First-principles data

formula  symmetry  theory  result
ZnAlInTiO<sub>6</sub>  No. 146  LDA  orientationally averaged effective hole mass (harmonic average) 1.700 m0; enthalpy of mixing ΔH<sub>mix</sub> from the R3 end members ZnIn<sub>2</sub>TiO<sub>6</sub> and ZnAl<sub>2</sub>TiO<sub>6</sub> 27.83 meV/atom
Rb<sub>5</sub>KO<sub>2</sub>Te  No. 123  PBEsol  cell volume per atom 37.1 Å³ per atom